Simulation summary

We ran r2SCAN ΔSCF on r2SCAN+rVV10 geometries on a C atom (in C6H17HfN2O; bonded to 3 H and C; one of 2 alike) of the adsorbed product of the step O-Hf(NEtMe)3* + H2O → O-Hf(NEtMe)2(OH)* + HNEtMe (earlier: Hf(NEtMe)4 binds at O-H and loses NEtMe as HNEtMe) on amorphous HfO₂ surface at a coverage of 6.7 OH per nm² (0.84 nm⁻² coverage) (remark: its lab check passed, but had no case like this; one small patch, and a learned potential made the glass; the product may have lower forms) and found that its C 1s BE (vs. E_vac of the adsorbate-free surface, one-point calibration to experiment) is 289.13 eV. When a zirconium–copper defect pair (Zr_Si–Cuᵢ) in quartz (silica) (P3₂21, no. 154) (charge 0, spin 1/2, about C1 symmetry, nucleus: Zr with 4 O at 1.93 to 2.00 Å and 1 Cu at 2.61 Å, part of the defect, 2.61 Å from the atom with the most spin) is calculated with r2SCAN on HSE06 geometries (remark: hardly checked against measurements for such a metal; this charge is never the stable one; the isotropic part is numerically unsure by about 3 MHz; the isotropic part lacks core polarization; in a test radical the isotropic part was over 25% off the all-electron value), the a_iso(⁹¹Zr) is -154 MHz. When F on O's site next to Y on Al's site in α-Al2O3 (R-3c) (charge 0, spin 1/2, about C1 symmetry, nucleus: Al with 6 O at 1.77 to 2.00 Å, 3.6 Å from the atom with the most spin) is calculated with DD-PBE0 on HSE06 geometries (remark: this charge is never the stable one; the isotropic part lacks core polarization), the ²⁷Al isotropic hyperfine coupling constant is 28.6 MHz and the ²⁷Al dipolar hyperfine coupling b (A_∥ = a_iso + 2b) is 1.42 MHz. When an ordered monolayer of the phosphonic acid C11H25O4P (R-PO(OH)2 → RPO3H* + H*, R = 11-hydroxyundecyl, H* on a surface anion) on pristine m-ZrO₂(1̄11) is calculated with BEEF-vdW on rev-vdW-DF2 geometries (remark: this kind of calculation missed its lab check; at one density or more, a proton has passed between the heads, so the equation gives their average form; at one density or more, protons moved, so the layer isn't quite the equation's product), the coverage Γ with the lowest energy per adsorbed molecule (2.25 or 4.51) is 2.25 molecules/nm².